Within r2SCAN meta-GGA, NaClO4·H2O (C2/c) is found to have an electron effective mass m_n* (density of states) of 0.59 m_0, a N_C (300 K) of 1.1e+19 per cm³, an energy separation to the next conduction band of 1.02 eV, a hole effective mass of 8.2 m_0, a density-of-states mass m_d* for holes of 12 m_0 and a N_v at 300 K of 1e+21 per cm³.
trigonal thallium silver cerium bromide TlAgCeBr6 (#163) was studied in r2SCAN+rVV10, where its average Bader volume of Tl equals 31.6 Å³, its average Bader volume of Ag equals 19.7 Å³, its average Bader volume of Ce equals 19.0 Å³ and its average Bader volume of Br equals 39.3 Å³.
Within r2SCAN+U+rVV10, tetragonal rubidium copper mercury chloride Rb2CuHgCl6 (#139) is found to have a shortest Cu–Cl bond length of 2.29 Å, a shortest Hg–Cl bond length of 2.39 Å and a shortest Rb–Cl bond length of 3.61 Å.
YPdCu4 (F-43m) was studied in r2SCAN meta-GGA, where its reflectivity (450 nm) equals 56 %, its reflectivity (550 nm) equals 50 %, its reflectivity (633 nm) equals 50 % and its reflectivity (650 nm) equals 50 %.
Ca3Au7Ga4 (C2/m) was studied in r2SCAN meta-GGA, where its ε_1 at 633 nm equals -10 and its dielectric loss factor ε″ at 633 nm wavelength equals 17.
tetragonal sodium lithium tantalum oxide NaLi2TaO4 (#121) was studied in r2SCAN meta-GGA, where its Na-site V_zz equals 0.83 ×10²¹ V/m², its asymmetry parameter η of the Na EFG tensor equals 0.00, its absolute value of eQV_zz/h at the sodium nucleus equals 2.09 MHz, its max. NQR freq. (Na) equals 1.04 MHz, its Li-site V_zz equals 0.25 ×10²¹ V/m² and its asymmetry parameter η of the Li EFG tensor equals 0.00.
orthorhombic Ti2TaAl intermetallic (#63) was studied in r2SCAN meta-GGA, where its unscreened Drude ħω_p equals 2.85 eV, its minimum unscreened ħω_p over polarizations equals 2.55 eV, its position of the lowest plasmon resonance equals 18.39 eV, its absorptance averaged over the solar spectrum in the opaque limit equals 42 %, its visible transmittance T_vis at a film thickness of 10 nm equals 21 % and its width of the hyperbolic frequency range equals 0.00 eV.
Within r2SCAN+rVV10, rhombohedral potassium yttrium uranium selenide K4Y3USe8 (#166) is found to have a N_v at 300 K of 8.7e+19 per cm³, a VB1–VB2 splitting in the spin channel of the VBM of 0.00 eV and an energy separation between the spin-up and spin-down valence-band maxima of 2.07 eV.